First-principles data

Q: What does RPBE give for ruthenium substituted for nickel at the (011) twin boundary in MnP-structured NiSi (1.51 solute atoms/nm²) (remark: not checked against measurements)?
A: The E_seg at the most stable site vs. the same site type in bulk NiSi (negative if bound) is -0.06 eV.